Calculations on a free-standing (101) film of 8 cation layers cut from polar orthorhombic (Pca21) ZrO2 (polar axis c, at -1.5% biaxial strain, with 1 × (OH⁻ added on the positive face and H⁺ added on the negative face) per 36 Å² cell) with one-shot HSE06 on r²SCAN+rVV10 orbitals and geometries (remark: not checked against measurements) yield a surface energy (mean of both faces, relative to the equally strained crystal and free H2O at 0 K) of 1.11 J/m², an energy relative to the bulk monoclinic (P21/c) phase without strain and free H2O at 0 K of 388.7 meV per cation and an energy of the equally strained crystal that it was cut from relative to the bulk monoclinic (P21/c) phase without strain of 78.3 meV per cation.
With hybrid DFT (HSE06), we obtain for Br on O's site in hexagonal La2O3 (space group P-3m1) (on the 1a site with 6 La + 6 O neighbours at a mean 2.94 Å, with the pure elements as reservoirs) (remark: a lower state may be missing; not checked against measurements) a formation energy with Fermi level in mid gap of 2.45 eV, a most stable charge with Fermi level in mid gap of 1 e and a formation energy with Fermi level at valence band top (charge +1) of -0.18 eV.
With harmonic transition-state theory on optB88-vdW//rev-vdW-DF2, we obtain for cleavage of bromine from surface-bound MoBr₄, with MoBr₃ and Br both staying adsorbed, on Mo₃Si(110) terminated by silicon (remark: the same calculation in rev-vdW-DF2 missed its lab check on barriers; it probably has a faster way to split) a log10 of the forward rate constant in s⁻¹ (200 °C) of 10.4, a log10 of the forward rate constant in s⁻¹ (300 °C) of 10.8, a log10 of the forward rate constant in s⁻¹ (400 °C) of 11.1, a log10 of the backward rate constant in s⁻¹ (300 °C, per site at unit coverages) of 5.5 and a log10 of the reaction probability per collision from the gas (300 °C) of 0.0.
With scalar-relativistic CCSD(T), we obtain for the carbon–xenon neutral-atom pair in isolation (lowest state found, impact parameter b = 0, vs. E_cm) (remark: not checked against measurements) a distance of closest approach (at 1 eV) of 1.951 Å, a distance of closest approach (at 3 eV) of 1.716 Å, a distance of closest approach (at 10 eV) of 1.449 Å, a distance of closest approach (at 30 eV) of 1.203 Å, a distance of closest approach (at 100 eV) of 0.922 Å and a distance of closest approach (at 300 eV) of 0.663 Å.
With PBE0-D3(BJ)//ωB97X-D3(BJ), we obtain for AlH₂(NH₃) → AlH(NH₃) + H (gas phase) (remark: not checked against measurements) a bond dissociation energy at 0 K of 2.53 eV.
With PBEsol ΔSCF on r²SCAN+rVV10 geometries, we obtain for a C atom (bonded to H, N and C, and to Si of the surface) of intact adsorbed pyrrole on dried amorphous SiO₂ surface with strained, exposed Si and a free OH density of 1.4 nm⁻² (surface concentration Γ = 0.69 nm⁻²) (remark: not checked against measurements; one small patch, and a learned potential made the glass; the surface is metastable, as it has a lower form) a core-level C 1s binding-energy shift (relative to C bonded to H, N and C in gaseous pyrrole) of 1.31 eV.
With harmonic transition-state theory on optB88-vdW//rev-vdW-DF2, we obtain for CH₃CCCCH₃* → CH₃CC* + CH₃C* on Al/Ni-terminated NiAl(110) (remark: the same calculation in rev-vdW-DF2 missed its lab check on barriers) a log10 of the forward rate constant in s⁻¹ (200 °C) of 0.1, a log10 of the forward rate constant in s⁻¹ (300 °C) of 2.4, a log10 of the forward rate constant in s⁻¹ (400 °C) of 4.0 and a log10 of the backward rate constant in s⁻¹ (300 °C, per site at unit coverages) of 3.7.
Calculations on the reaction star-C4* → CCC* + C* on Al-terminated θ-CuAl2(001) (star-C4: three bare carbon atoms around a fourth) with harmonic transition-state theory on optB88-vdW//rev-vdW-DF2 (remark: the same calculation in rev-vdW-DF2 missed its lab check on barriers; the surface itself rearranges) yield a log10 of the forward rate constant in s⁻¹ (200 °C) of 7.4, a log10 of the forward rate constant in s⁻¹ (300 °C) of 8.4, a log10 of the forward rate constant in s⁻¹ (400 °C) of 9.1 and a log10 of the backward rate constant in s⁻¹ (300 °C, per site at unit coverages) of -1.3.
Calculations on LaNiSn (space group Pnma) (r2SCAN structure, axes b < c < a) with DFT-PBEsol yield a ballistic conductance per area (across the (111) plane) of 0.342 ×10¹⁵ S/m².
Calculations on CaPd₅ (space group P6/mmm, No. 191) with RPBE (remark: not checked against measurements) yield an electron-phonon coupling constant λ of 0.385, a transport electron-phonon coupling constant λ_tr (along a) of 0.393, a transport electron-phonon coupling constant λ_tr (along c) of 0.442 and a logarithmic average phonon energy ω_log of 10.0 meV.
With LAK, we obtain for O_N in an amorphous-SiO₂ stack between TiN(001) electrodes carrying 1.7×10¹⁴ additional O per cm² (interface 1, first electrode layer from the oxide, 5 titanium neighbours, N = 8.6×10¹³ cm⁻²) (remark: one site in one model) a Bader charge of the O atom of -1.42 e.
With r²SCAN with HSE06 band edges, we obtain for S on Si's site in β-MoSi2 (space group P6222) (remark: a charge may not be stable; a further charge may be stable; this method missed its lab check) a highest stable charge of 2 e and a lowest stable charge of -2 e.
With rev-vdW-DF2, we obtain for 1H-NbS₂ monolayer, free-standing, with one top-side S point vacancy and one Hf atom (adatom arriving from the upper side, at its relaxed position, 47-atom periodic layer) a work function (on the atom's side) of 5.45 eV.
With optB88-vdW//rev-vdW-DF2, we obtain for SiBr3Cl adsorbed on Si-terminated tetragonal WSi2(112) (remark: the same calculation in rev-vdW-DF2 missed its lab check on binding energies) a harmonic free energy of adsorption at 10 Pa (200 °C) of 0.67 eV, a harmonic free energy of adsorption at 10 Pa (300 °C) of 0.93 eV and a harmonic free energy of adsorption at 10 Pa (400 °C) of 1.19 eV.
Calculations on the aqueous deprotonation step [NbF₅(OH)]⁻ → [NbOF₅]²⁻ + H⁺ with r²SCAN-D4/SMD//B3LYP-D4 with 12 explicit outer waters (remark: the same calculation in ωB97M-V/SMD missed its lab check; the method's mean absolute error on like measurements is 2.6 log units) yield a pKa at 25 °C of 0.8.
Calculations on Mg at the Σ5 symmetric tilt grain boundary with [001] tilt axis and (210) GB plane in bcc Mo (1 solute atom per 0.89 nm²) with DFT-PBEsol (remark: only its sign in r2SCAN was checked against measurements) yield a Rice-Wang change in the work of separation per solute atom (negative if embrittling) (solute left where the cleavage finds it) of -0.81 eV.
With r²SCAN+rVV10, we obtain for cluster of 3 Pd atoms on W(110) (lowest-lying isomer found, unreacted with the support) (remark: this method missed its lab check) a binding energy per atom against isolated adatoms (positive if bound) of 0.09 eV, an energy to detach one atom as an isolated adatom of 0.17 eV and a binding energy per atom against free atoms (positive if bound) of 5.12 eV.
With RPBE ΔSCF on r²SCAN+rVV10 geometries, we obtain for a Ti atom (bonded to 4 Cl, and to O of the surface) of intact adsorbed TiCl4 on TiN(111) covered by 2/3 ML O + 1/3 ML OH, both on the N sites that continue the bulk lattice (surface concentration Γ = 1.08 nm⁻²) (remark: its lab check passed, but had no case like this; an idealized termination; less sure for a transition metal in a compound) a core-level Ti 2p3/2 binding-energy shift (relative to the substrate's own line) of 1.26 eV.
Calculations on the gas-phase dissociative ionization e⁻ + Si(vinyl)F3 → SiF3 + C2H3⁺ + 2 e⁻ with ωB97M-V//ωB97X-D3(BJ) (remark: not checked against measurements) yield a thermochemical threshold energy at 0 K of 13.15 eV.
Calculations on the reaction CCN* → CN* + C* on Ni/Si-terminated NiSi(111) with rev-vdW-DF2 (remark: this method missed its lab check) yield an activation barrier from the adsorbed reactant of 2.10 eV.
With HSE06 on r²SCAN geometries, we obtain for an O atom (bonded to 1 In and 3 Zn; 3.46 Å from the defect) at interstitial H (charge +1; as a hydroxyl; nearest metals Zn at 2.5 Å, Zn at 2.6 Å, In at 2.6 Å, In at 2.6 Å and Zn at 2.8 Å) in amorphous In-Zn mixed oxide with a molar In-to-Zn ratio of 1:2 (remark: such values missed their lab check; a learned potential made the glass) a quadrupole coupling C_Q of ¹⁷O of 1.91 MHz.
With r²SCAN on HSE06 geometries, we obtain for the P_Ge–v_Si complex in zinc-blende Si₀.₅Ge₀.₅ (an ordered alloy, charge -2, spin 1/2, about Cs symmetry, nucleus: Si with 4 Ge at 2.40 to 2.41 Å, 6.22 Å from the atom with the most spin, mean of 2 alike) a net spin on the atom (in its Voronoi cell) of 0.009 electrons.
With r²SCAN+rVV10//rev-vdW-DF2, we obtain for the reaction between RuCl₂(CO)₃ and SiI₃ adsorbates giving surface-bound RuCl(CO)₃ and SiClI₃ on the (110) face of CsCl-type RuSi terminated by both ruthenium and silicon (remark: the same calculation in rev-vdW-DF2 missed its lab check; further bonds break past the saddle; the top lies below the separated reactants or products) an activation barrier from the separately adsorbed reactants of 0.86 eV.
Calculations on Nᵢ in beta-silicon nitride (charge -1, on the N site with 3 Si at 1.73 to 1.74 Å, atom: N with 1 N at 1.54 Å and 3 Si at 1.70 to 2.15 Å, part of the defect) with r²SCAN ΔSCF (remark: such values missed their lab check) yield a core-level N 1s binding-energy shift (relative to the mean over N's sites in the perfect crystal) of -0.82 eV, an initial-state part of the N 1s shift (relative to the mean over N's sites in the perfect crystal) of -0.63 eV and a final-state (screening) part of the N 1s shift (relative to the mean over N's sites in the perfect crystal) of -0.19 eV.